Fe-doped polar orthorhombic ZrO₂ (Pca2₁) with Fe on 12.5% of cation sites and charge-compensating vacancies on 3.12% of O sites, stress-free, one quasi-random Zr28Fe4O62 cell / r2SCAN+rVV10 / effective coordination of Fe atoms: 5.1 / average bond length of Fe: 1.998 angstrom / effective coordination of Zr atoms: 6.4 / average bond length of Zr: 2.133 angstrom / effective coordination of O atoms: 3.3 / average bond length of O: 2.116 angstrom
SiH adsorbate layer on the mixed Mo–Si termination of tetragonal MoSi₂(110), 1.25 nm² cell / r2SCAN+rVV10//rev-vdW-DF2 (remark: not checked against measurements; at best metastable in rev-vdW-DF2) / E_f per adsorbate at 11.2 nm⁻² (average, referenced to SiH₄(g) and H₂(g)): -0.54 eV
amorphous GaZnO_x (Ga/Zn = 5/1), Ga atom (bonded to 4 O; 3.83 Å from the defect) at an O vacancy holding one H (charge -1; as H on metal; the missing O was bonded to 2 Ga and 1 Zn; nearest metals Ga at 1.2 Å, Ga at 1.8 Å, Zn at 2.5 Å, Ga at 3.3 Å and Ga at 3.3 Å) / HSE06 on r2SCAN geometries (remark: such values missed their lab check; a learned potential made the glass; metals trap two of the electrons, and in HSE06 such forms are almost never as stable as charge +1) / C_Q(⁷¹Ga): 17.2 MHz
gaseous Ru(dmamp)2, dmamp: 1-dimethylamino-2-methyl-2-propoxo / PBE0-D3(BJ) / dipole moment μ: 0.01 D / E_HOMO: -4.51 eV / calculated HOMO-LUMO energy gap: 3.38 eV / ZPE: 1053.9 kJ mol⁻¹ / standard molar entropy S°_m(298 K): 610 J/(mol K) / harmonic vibrational frequency of the most intense IR band: 3007 cm⁻¹
Al-doped rutile TiO₂ with 2 Al replacing Ti and 1 O vacancy per 8 formula units, lowest arrangement found, (110) film at -1% biaxial strain, space group Cm, the ideal rutile cell's axes a ≤ b / r2SCAN+rVV10 (remark: this method missed its lab check; r2SCAN+rVV10 missed a lab check of how strain shifts anatase's soft mode; undoped rutile TiO2 comes out much too soft) / frequency of the soft mode polarized along a: 278 cm⁻¹ / soft-mode frequency (E ∥ b): 278 cm⁻¹ / soft-mode wavenumber along c: 181 cm⁻¹ / relative weight of the soft mode in the phonon part of the permittivity (E ∥ a): 0.14 / Δε_soft/ε_ion along b: 0.14 / proportion of the ionic dielectric response along c arising from the soft phonon: 0.35
gaseous SnFBr2⁺, singlet, cation of: dibromofluorotin / ωB97X-D3(BJ) / harmonic wavenumber of normal mode 1 of 6 in order of increasing frequency: 71 cm⁻¹ / harmonic wavenumber of normal mode 2 of 6 in order of increasing frequency: 109 cm⁻¹ / harmonic wavenumber of normal mode 3 of 6 in order of increasing frequency: 140 cm⁻¹ / harmonic wavenumber of normal mode 4 of 6 in order of increasing frequency: 277 cm⁻¹ / harmonic wavenumber of normal mode 5 of 6 in order of increasing frequency: 366 cm⁻¹ / harmonic wavenumber of normal mode 6 of 6 in order of increasing frequency: 711 cm⁻¹
amorphous SiO2 with 4.1 OH per nm², reaction C2H5O* + H2O → EtOH + OH* at a full inhibitor layer of ethanol (bound by EtOH + OH* → C2H5O* + H2O; 3.4 per nm²), 1.45 nm² cell, gas at 10 Pa / transition-state theory on r2SCAN+rVV10 (remark: this method missed its lab check on layers' densities and losses; a lower path may exist; one patch of a glass that a learned potential made; the slab has a lower form) / log10 of net reaction events per site per second at 150 °C, disregarding competing reactions: -10.5 / log10 of net reaction events per site per second at 250 °C, disregarding competing reactions: -8.3 / log10 of net reaction events per site per second at 350 °C, disregarding competing reactions: -6.9 / log10 of net reaction events per site per second at 450 °C, disregarding competing reactions: -5.8
(001)-oriented monoclinic HfO₂ after surface hydroxylation (7.6 × 10¹⁴ OH/cm² in bridging sites), surface Hf atom (bonded to 6 O, and to O of the adsorbate; 1.1 Å below the adsorbate-free surface's top heavy atom) beside reacted acetic acid (split into C2H3O2 (on Hf) and H (on O)), coverage 0.95 per nm² / r2SCAN+rVV10 (remark: other products may be lower) / shortest Hf–O bond length: 2.05 angstrom / length of the longest hafnium–oxygen bond: 2.25 angstrom / r(Hf_surf–O_ads): 2.16 angstrom